{"formula": "polar orthorhombic (Pca21) ZrO2 with Ba on 3.12% of the cation sites and W on 3.12% of the cation sites", "case": "at zero stress, single quasirandom Zr30BaWO64 supercell without domain walls, tensor axes: 1 long axis, 3 along P (P = 0 in fluorite)", "xc": "PBEsol", "remark": "not checked against measurements", "piezoelectric constant d33,f of a clamped film (along c) [pm/V]": -5.79}
{"formula": "polar orthorhombic (Pca21) ZrO2 with Sc on 12.5% of the cation sites and compensating vacancies on 3.12% of the O sites", "case": "(111) film at 0% biaxial strain, one quasi-random Zr28Sc4O62 cell, single domain, axis 1 the long one and 3 along the polarization as counted from fluorite", "xc": "LDA", "remark": "not checked against measurements; the polar phase is strongly distorted; functionals disagree widely", "piezoelectric constant d33,f of a clamped film (along its normal) [pm/V]": 5.03}